Relaxed structures from a DFT study of the aqueous cleavage of the Si-N bond of Si(NH2)2-NH in the ring Si(NH2)2NH(SiH2NH)3 (a cluster model of silicon nitride) by water (helped by H3PO4); 3 further explicit waters

They can include metastable forms and fragments. Learned potentials proposed many of the starting structures.

The reactants' complex (25 H, 6 N, 8 O, 1 P and 4 Si atoms, singlet), relaxed in B3LYP-D4 in a continuum of water:
44
pbc="F F F"
N -2.312 0.391 0.112
Si -0.8 0.959 0.715
N 0.263 0.784 -0.753
N -0.183 -0.106 1.887
Si 0.199 0.175 3.553
N 1.495 1.31 3.66
Si 2.709 1.676 2.494
N 2.02 2.72 1.293
Si 0.575 3.648 1.449
N -0.78 2.585 1.202
O 2.715 -1.903 0.102
O -2.177 -2.086 -1.028
P -0.79 -2.855 -0.926
O -0.551 -3.105 0.651
O -0.94 -4.14 -1.676
O 0.353 -1.941 -1.313
O -1.491 -3.546 -4.33
O -0.095 -1.122 -3.94
O -1.09 1.312 -3.186
H -2.203 -1.167 -0.603
H -3.026 0.219 0.823
H 0.407 -0.233 -0.966
H 1.187 1.212 -0.62
H -0.155 -1.094 1.616
H -0.934 0.733 4.332
H 0.533 -1.164 4.1
H 1.543 1.846 4.529
H 3.199 0.445 1.825
H 3.847 2.315 3.199
H 2.614 2.958 0.496
H 0.435 4.284 2.781
H 0.612 4.711 0.416
H -1.703 2.997 1.356
H 1.855 -1.932 -0.379
H 2.61 -1.184 0.744
H -0.798 0.445 -3.567
H -1.211 -3.683 1.069
H -1.339 -3.827 -3.394
H -0.165 1.182 -1.621
H -2.454 -3.483 -4.418
H 0.18 -1.375 -3.03
H -0.658 -1.882 -4.212
H -0.759 1.983 -3.802
H -2.737 0.94 -0.64

The products' complex (25 H, 6 N, 8 O, 1 P and 4 Si atoms, singlet), relaxed in B3LYP-D4 in a continuum of water:
44
pbc="F F F"
N 3.198 -1.523 -0.662
Si 1.73 -0.648 0.356
N 0.238 0.247 1.211
N 1.799 -1.884 1.564
Si 0.544 -2.806 2.318
N -0.473 -3.649 1.204
Si -2.065 -3.271 0.669
N -2.141 -1.698 -0.068
Si -3.594 -0.828 -0.381
N -3.377 0.871 -0.032
O 2.005 3.243 0.773
O -2.125 2.292 -1.943
P -0.63 2.694 -1.575
O 0.298 1.563 -2.238
O -0.482 2.652 -0.07
O -0.276 3.971 -2.278
O 0.706 -0.81 -0.979
O 2.356 4.583 -1.702
O 2.722 0.661 0.453
H 2.992 -2.486 -0.947
H 4.063 -1.56 -0.112
H -0.02 1.135 0.728
H -0.625 -0.308 1.211
H 2.696 -2.369 1.622
H 1.234 -3.754 3.222
H -0.377 -1.924 3.074
H -0.021 -4.402 0.68
H -3.041 -3.234 1.785
H -2.444 -4.367 -0.26
H -1.327 -1.457 -0.646
H -4.645 -1.468 0.45
H -4.024 -0.878 -1.801
H -4.247 1.412 -0.042
H 2.324 3.733 -0.018
H 1.049 3.107 0.553
H -2.901 1.072 0.851
H 0.44 0.488 2.185
H 3.431 -1.001 -1.513
H 0.336 0.695 -1.762
H 0.982 -1.377 -1.714
H 2.443 5.545 -1.627
H 1.409 4.429 -1.951
H -2.574 1.72 -1.222
H 2.415 1.589 0.634

An intermediate (25 H, 6 N, 8 O, 1 P and 4 Si atoms, singlet), relaxed in B3LYP-D4 in a continuum of water:
44
pbc="F F F"
N 0.975 -0.146 -2.104
Si 0.514 -0.152 -0.165
N 0.033 -0.314 1.707
N 2.141 0.291 0.21
Si 2.841 1.145 1.54
N 1.74 2.32 2.174
Si 1.046 3.73 1.436
N 0.78 3.51 -0.253
Si -0.492 2.656 -1.053
N -0.729 1.049 -0.434
O -2.858 -0.822 1.812
O 0.168 -1.769 -0.38
P -0.856 -2.976 -0.412
O -0.674 -3.575 -1.881
O -2.263 -2.446 -0.249
O -0.402 -4.022 0.562
O -1.191 -1.645 -3.651
O -2.843 -0.393 -1.938
O 1.164 -2.919 2.522
H 0.19 -0.464 -2.688
H 1.732 -0.812 -2.287
H -0.979 -0.495 1.835
H 0.242 0.539 2.237
H 2.792 0.248 -0.573
H 4.101 1.723 1.006
H 3.166 0.272 2.696
H 1.679 2.319 3.196
H -0.244 3.983 2.127
H 1.924 4.919 1.584
H 1.492 3.911 -0.866
H -1.802 3.326 -0.873
H -0.121 2.617 -2.486
H -1.438 1.062 0.303
H -3.141 -1.352 2.571
H -2.705 -1.477 1.081
H 0.874 -3.275 3.375
H -0.881 -2.915 -2.606
H -1.542 -1.836 -4.533
H 0.523 -1.11 2.151
H -1.903 -1.147 -3.164
H -2.179 0.228 -1.57
H -2.764 -1.164 -1.322
H 0.598 -3.374 1.849
H 1.29 0.751 -2.486

An intermediate (25 H, 6 N, 8 O, 1 P and 4 Si atoms, singlet), relaxed in B3LYP-D4 in a continuum of water:
44
pbc="F F F"
N -0.973 -2.582 0.024
Si 0.09 -0.925 -0.139
N 1.436 -2.015 -1.102
N 0.838 -1.277 1.462
Si 2.386 -0.857 2.059
N 2.513 0.879 2.139
Si 1.411 1.911 2.996
N -0.116 2.052 2.203
Si -1.386 0.913 2.195
N -1.458 0.032 0.625
O -0.537 3.441 -0.457
O -0.654 -0.76 -1.736
P -1.452 0.262 -2.615
O -0.434 0.731 -3.761
O -1.86 1.455 -1.77
O -2.573 -0.462 -3.317
O 1.001 0.518 -0.39
O 1.742 1.719 -2.616
O -3.207 -2.687 -1.905
H -1.423 -2.678 0.94
H -0.41 -3.431 -0.087
H 1.071 -2.417 -1.969
H 1.827 -2.781 -0.546
H 0.375 -1.98 2.036
H 3.528 -1.283 1.205
H 2.523 -1.508 3.389
H 3.427 1.278 1.915
H 2.043 3.244 3.103
H 1.125 1.339 4.335
H -0.163 2.711 1.411
H -1.23 -0.06 3.289
H -2.711 1.572 2.276
H -2.284 -0.579 0.65
H 1.511 1.291 -1.741
H -1.14 4.196 -0.512
H -2.998 -1.898 -2.474
H -1.706 0.722 -0.117
H -0.983 2.722 -0.972
H 2.223 -1.419 -1.371
H 1.479 0.862 0.387
H 1.651 2.671 -2.463
H 0.396 1.162 -3.395
H -3.166 -3.448 -2.502
H -1.729 -2.636 -0.685

An intermediate (25 H, 6 N, 8 O, 1 P and 4 Si atoms, singlet), relaxed in B3LYP-D4 in a continuum of water:
44
pbc="F F F"
N 1.498 0.444 -0.594
Si 0.544 -0.719 0.693
N -0.43 -1.961 1.899
N 1.733 -0.452 1.926
Si 3.131 0.56 2.056
N 2.667 2.216 1.895
Si 1.33 2.975 2.7
N -0.197 2.871 1.898
Si -1.267 1.515 1.802
N -0.861 0.327 0.606
O -1.675 -3.047 -1.55
O -1.22 -1.114 -3.492
P -1.647 0.293 -3.142
O -1.887 1.145 -4.486
O -0.704 1.1 -2.299
O -3.114 0.275 -2.516
O 0.635 -2.002 -0.358
O 1.365 -1.675 -2.93
O -3.182 -1.115 -0.272
H 0.871 0.629 -1.398
H 2.37 0.061 -0.967
H -1.268 -2.32 1.433
H -0.747 -1.531 2.774
H 1.615 -1.02 2.764
H 4.146 0.31 1.001
H 3.715 0.23 3.38
H 3.285 2.822 1.354
H 1.665 4.408 2.866
H 1.163 2.285 4.001
H -0.365 3.597 1.198
H -1.244 0.837 3.119
H -2.618 2.028 1.478
H -2.439 -0.648 0.183
H 1.6 -2.514 -3.352
H -1.58 -2.431 -2.315
H -2.748 -1.922 -0.645
H -0.958 0.723 -0.341
H -0.875 -2.84 -1.02
H 0.131 -2.779 2.157
H 1.008 -1.874 -1.268
H 0.438 -1.48 -3.229
H -2.411 0.681 -5.161
H -3.188 -0.25 -1.654
H 1.716 1.363 -0.193

An intermediate (25 H, 6 N, 8 O, 1 P and 4 Si atoms, singlet), relaxed in B3LYP-D4 in a continuum of water:
44
pbc="F F F"
N -1.779 0.029 -2.745
Si -0.474 0.704 -1.868
N -0.294 2.074 -3.352
N 1.219 0.367 -2.011
Si 2.15 -0.785 -1.114
N 2.222 -0.494 0.591
Si 2.511 1.059 1.288
N 1.148 2.123 1.351
Si 0.378 2.974 0.077
N -0.874 2.015 -0.708
O -2.18 -4.179 -0.233
O -1.946 0.526 1.13
P -1.398 -0.868 0.66
O -2.697 -1.677 0.281
O -0.594 -1.587 1.699
O -0.582 -0.603 -0.619
O 0.466 -0.805 4.069
O -0.942 1.572 3.633
O 0.339 -4.009 0.824
H -1.591 1.257 0.446
H -2.255 -0.811 -2.432
H -1.16 2.598 -3.51
H 0.432 2.771 -3.159
H 1.755 0.873 -2.712
H 1.704 -2.187 -1.294
H 3.518 -0.649 -1.681
H 1.571 -1.073 1.127
H 3.552 1.697 0.447
H 2.974 0.885 2.685
H 0.568 2.017 2.193
H -0.32 4.173 0.6
H 1.423 3.374 -0.895
H -1.614 2.623 -1.073
H -2.157 -4.351 -1.188
H -1.237 -4.234 0.068
H 0.097 -3.122 1.188
H -2.53 -2.657 0.065
H 0.147 -1.115 3.186
H -0.048 1.643 -4.25
H 1.429 -0.747 3.988
H -1.403 1.248 2.836
H -0.398 0.799 3.905
H 0.999 -3.819 0.14
H -2.132 0.37 -3.633

An intermediate (25 H, 6 N, 8 O, 1 P and 4 Si atoms, singlet), relaxed in B3LYP-D4 in a continuum of water:
44
pbc="F F F"
N -1.088 0.392 0.29
Si 0.485 -0.73 0.098
N 2.096 -1.825 -0.166
N 0.399 -1.248 1.729
Si -0.711 -0.982 3.047
N -0.675 0.678 3.511
Si 0.724 1.688 3.597
N 1.247 2.322 2.062
Si 2.369 1.669 0.961
N 1.481 0.757 -0.354
O 2.753 -0.378 -2.616
O -0.178 -1.462 -1.213
P -0.777 -1.064 -2.693
O 0.417 -1.054 -3.632
O -1.798 -2.144 -2.986
O -1.4 0.329 -2.516
O -3.688 -2.412 -1.104
O -4.024 0.355 -1.676
O 0.11 2.485 -2.095
H -1.904 -0.137 0.617
H -1.352 0.708 -0.66
H 2.525 -1.654 -1.087
H 2.837 -1.691 0.531
H 1.112 -1.924 2.002
H -0.246 -1.909 4.104
H -2.113 -1.294 2.68
H -1.571 1.11 3.742
H 0.411 2.831 4.479
H 1.855 0.872 4.092
H 0.771 3.175 1.755
H 3.118 2.7 0.222
H 3.224 0.666 1.618
H 2.153 0.47 -1.107
H -3.102 0.407 -2.029
H 3.301 0.12 -3.239
H -0.478 3.157 -1.72
H 0.897 1.464 -0.874
H -2.99 -2.372 -1.817
H 1.853 -2.821 -0.141
H -4.36 -3.022 -1.44
H -4.088 -0.584 -1.403
H 1.895 -0.594 -3.093
H -0.49 1.74 -2.376
H -1 1.21 0.9

An intermediate (25 H, 6 N, 8 O, 1 P and 4 Si atoms, singlet), relaxed in B3LYP-D4 in a continuum of water:
44
pbc="F F F"
N -0.401 -2.389 1.659
Si 0.775 -1.26 0.558
N 1.834 -0.076 -0.582
N 1.916 -1.163 1.839
Si 3.508 -0.483 2.006
N 3.404 1.236 1.867
Si 2.181 2.246 2.555
N 0.713 2.31 1.623
Si -0.666 1.319 1.745
N -0.59 -0.006 0.493
O -2.087 2.727 -1.723
O 0.176 -1.649 -3.052
P -0.825 -0.5 -3.038
O -0.902 0.128 -4.542
O -0.329 0.681 -2.197
O -2.236 -0.95 -2.66
O 0.685 -2.404 -0.608
O -4.166 0.853 -2.153
O -2.698 -1.799 -0.147
H -1.293 -2.542 1.166
H -0.631 -2.03 2.592
H 1.245 0.262 -1.37
H 2.633 -0.565 -0.998
H 1.673 -1.709 2.667
H 4.45 -0.94 0.956
H 3.973 -0.951 3.333
H 4.181 1.709 1.401
H 2.727 3.615 2.656
H 1.79 1.687 3.869
H 0.71 2.982 0.85
H -0.689 0.623 3.042
H -1.919 2.029 1.439
H -1.5 -0.522 0.469
H -3.467 0.184 -2.392
H -2.916 2.215 -1.842
H -3.625 -1.602 0.05
H -0.569 0.425 -0.468
H -1.396 2.045 -1.905
H 2.206 0.759 -0.114
H 0.576 -2.14 -1.576
H -4.668 0.997 -2.968
H -1.241 -0.503 -5.197
H -2.563 -1.533 -1.099
H 0.019 -3.314 1.798

An intermediate (25 H, 6 N, 8 O, 1 P and 4 Si atoms, singlet), relaxed in B3LYP-D4 in a continuum of water:
44
pbc="F F F"
N 0.974 1.267 1.916
Si -0.58 0.484 0.94
N -0.669 -0.738 2.187
N -1.492 1.948 1.079
Si -1.136 3.545 0.543
N -2.173 3.986 -0.766
Si -2.909 2.953 -1.933
N -1.91 1.571 -2.223
Si -2.234 -0.057 -1.822
N -1.992 -0.463 -0.07
O 3.603 -1.774 0.886
O 1.135 -4.593 -0.365
P 0.437 -3.291 -0.11
O 1.008 -2.262 -1.206
O 0.97 -2.719 1.299
O -1.066 -3.237 -0.106
O 3.036 0.605 -0.327
O 3.844 -4.151 -0.604
O 0.394 0.236 -0.39
H 1.414 2.045 1.415
H 1.72 0.584 2.086
H -0.324 -0.498 3.117
H -1.551 -1.238 2.299
H -2.483 1.796 1.278
H -1.316 4.578 1.596
H 0.303 3.524 0.169
H -2.374 4.984 -0.86
H -3.144 3.766 -3.152
H -4.205 2.377 -1.489
H -0.938 1.768 -2.475
H -1.345 -0.968 -2.56
H -3.66 -0.35 -2.069
H -2.882 -0.37 0.434
H 3.836 -2.533 0.302
H 2.696 -2.012 1.174
H 0.693 1.634 2.83
H 0.736 -1.325 -1.02
H 0.368 -1.996 1.683
H 3.399 0.618 -1.225
H 3.312 -0.27 0.054
H -1.77 -1.484 -0.037
H 2.876 -4.361 -0.561
H 4.036 -4.056 -1.549
H 1.361 0.477 -0.366

An intermediate (25 H, 6 N, 8 O, 1 P and 4 Si atoms, singlet), relaxed in B3LYP-D4 in a continuum of water:
44
pbc="F F F"
N 1.05 -2.014 1.939
Si 0.374 -0.755 0.546
N 1.531 -1.842 -0.669
N 1.706 0.385 0.853
Si 2.105 1.755 -0.08
N 0.833 2.967 -0.194
Si -0.383 3.331 1.012
N -0.103 2.602 2.539
Si -0.499 0.978 3.01
N -0.802 -0.085 1.712
O 1.591 -0.827 -3.528
O -0.11 0.138 -0.868
P -1.199 0.541 -1.904
O -0.733 2.023 -2.31
O -2.583 0.583 -1.305
O -1.071 -0.323 -3.148
O -3.427 -1.464 0.139
O -0.931 -2.908 -2.382
O -0.895 -2.154 0.137
H 1.123 -1.538 2.843
H 0.384 -2.779 2.073
H 1.503 -1.483 -1.636
H 2.505 -1.759 -0.37
H 2.3 0.242 1.667
H 3.308 2.368 0.554
H 2.474 1.441 -1.486
H 1.177 3.815 -0.655
H -1.703 2.86 0.537
H -0.409 4.81 1.142
H 0.591 3.064 3.131
H -1.732 0.96 3.848
H 0.629 0.532 3.879
H -1.767 -0.404 1.669
H 2.04 0.013 -3.35
H 0.627 -0.608 -3.465
H -0.881 -2.512 -0.807
H -0.174 2.435 -1.585
H 1.327 -2.845 -0.722
H -3.204 -0.649 -0.398
H -3.878 -1.145 0.935
H -1.753 -3.378 -2.588
H -1.041 -1.997 -2.767
H -1.864 -1.927 0.283
H 1.964 -2.446 1.767

An intermediate (25 H, 6 N, 8 O, 1 P and 4 Si atoms, singlet), relaxed in B3LYP-D4 in a continuum of water:
44
pbc="F F F"
N 0.758 -0.226 -2.171
Si 0.361 -0.034 -0.241
N 2.009 -1.155 0.011
N 1.359 1.459 -0.098
Si 1.712 2.372 1.299
N 0.29 2.585 2.289
Si -1.153 3.444 1.863
N -1.236 3.611 0.155
Si -1.344 2.465 -1.141
N -1.206 0.836 -0.607
O 0.148 -0.193 1.503
O -0.499 -1.646 -0.498
P -1.261 -2.686 0.34
O -2.813 -2.373 0.257
O -0.834 -2.46 1.845
O -1.037 -4.094 -0.098
O -3.212 0.057 1.186
O 1.622 -4.232 -0.718
O 2.098 -2.724 -2.948
H -0.117 -0.221 -2.7
H 1.239 -1.106 -2.429
H 2.79 -0.829 -0.563
H 1.895 -2.158 -0.172
H 1.722 1.872 -0.954
H 2.295 3.662 0.836
H 2.694 1.747 2.229
H 0.436 2.431 3.29
H -2.308 2.701 2.429
H -1.181 4.821 2.425
H -1.148 4.578 -0.166
H -2.678 2.568 -1.804
H -0.348 2.873 -2.172
H -1.859 0.242 -1.123
H -0.439 -1.507 1.916
H -0.14 0.634 1.933
H 1.914 -3.342 -2.199
H -3.046 -1.463 0.633
H -2.45 0.465 0.687
H 2.312 -1.062 0.983
H -2.96 0.103 2.121
H 0.658 -4.3 -0.503
H 1.975 -5.131 -0.654
H 1.664 -3.124 -3.716
H 1.322 0.538 -2.553
